Calculated properties

## half-Heusler LiInSn in No. 216
HISS results
band gap calculated with HISS: 0.29 eV
calculated difference between the lowest direct and fundamental band gaps (E_dir − E_g) in HISS: 0.07 eV

## orthorhombic Cs₂NiSb₂ (cesium nickel antimonide) in No. 63
HISS results
band gap calculated with HISS: 1.54 eV
calculated difference between the lowest direct and fundamental band gaps (E_dir − E_g) in HISS: 0.22 eV

## rhombohedral Eu₃(AsO₄)₂ in No. 166
HISS results
band gap calculated with HISS: 2.94 eV
calculated difference between the lowest direct and fundamental band gaps (E_dir − E_g) in HISS: 0.02 eV

## cubic dicalcium stannide
HISS results
band gap calculated with HISS: 1.19 eV
calculated difference between the lowest direct and fundamental band gaps (E_dir − E_g) in HISS: 0.22 eV
observed: Ca2Sn (Pnma): band gap = 0.9 eV (298 K, from conductivity slope or optical absorption edge, not stated which)

## rhombohedral Cs₂LiAlF₆ (cesium lithium aluminum fluoride) in No. 166
HISS results
band gap calculated with HISS: 10.75 eV
calculated difference between the lowest direct and fundamental band gaps (E_dir − E_g) in HISS: 0.06 eV

## Li5CuS3 in P3m1
HISS results
band gap calculated with HISS: 3.63 eV
calculated difference between the lowest direct and fundamental band gaps (E_dir − E_g) in HISS: 0.30 eV